DFT results

Compound; Space group; Theory; Result
Na2Cr3Cl8; C2/m, monoclinic; r²SCAN+U+rVV10; magnetic moment 0.00 μB per atom
Mn2Pt3Cu3; Pmmm, orthorhombic; r2SCAN meta-GGA; enthalpy of formation -0.41 eV atom⁻¹
Ba2PuTcO6; Fm-3m, cubic; r²SCAN+U; "barium 5p occupation number per atom 5.9; VBM-referenced center of mass of the occupied Ba 5p partial DOS -12.53 eV; plutonium 6d occupation number per atom 1.5; VBM-referenced center of mass of the occupied Pu 6d partial DOS -4.21 eV; plutonium 5f occupation number per atom 4.8; VBM-referenced center of mass of the occupied Pu 5f partial DOS -2.04 eV"
Y4Ru2Ag; R-3m, rhombohedral; r2SCAN meta-GGA; enthalpy of formation -0.30 eV atom⁻¹
Sr2Pd4GaSb3; P-4m2, tetragonal; r2SCAN meta-GGA; "mean Bader basin volume V_Bader of Sr 19.2 Å3; mean Bader basin volume V_Bader of Pd 22.5 Å3; mean Bader basin volume V_Bader of Ga 18.6 Å3; mean Bader basin volume V_Bader of Sb 25.8 Å3"
YPd3Au4; Immm; r2SCAN meta-GGA; calculated VBM–CBM gap 0.00 eV
ScSbO4; P21/c, monoclinic; r2SCAN meta-GGA; "NN Sb–O separation 1.95 Å; NN Sc–O separation 2.09 Å"
Fe4CoGa; P4/mmm, tetragonal; r²SCAN + SOC; "m_orb(Co) for M ∥ c 0.065 μB; orbital magnetic moment of cobalt with spins along the a axis 0.075 μB"
Na2LaAcSe4; P2/m, monoclinic; r²SCAN+rVV10; energy separation ΔE to the next valence band 0.05 eV
NH4Fe(HCO2)Cl2; C2/c; r²SCAN+U+rVV10; Weiss temperature 1.7 K
MgPd2Cu; Fm-3m, cubic; r2SCAN meta-GGA; "bare conduction-electron plasma energy E_p 5.76 eV; lowest bulk plasmon energy 15.60 eV; localized surface plasmon resonance quality factor −ε_1/ε_2 at 633 nm 0.65; absorptance averaged over the solar spectrum in the opaque limit 35 %; luminous transmittance T_lum for a 10 nm thin film 31 %; absorptive part ε_2 of the interband dielectric function averaged from 800 to 2500 nm 28"
Cs2PaS3; Cmcm; r²SCAN+rVV10 shifted to the HSE06 gap; "zero-frequency electronic refractive index 2.00; high-frequency dielectric constant ε_∞ 4.01; n(589 nm) 2.18; long-wavelength Δn 0.104; Δn(589 nm) 0.375; energy at which direct absorption first reaches 1 per micrometre 1.89 eV"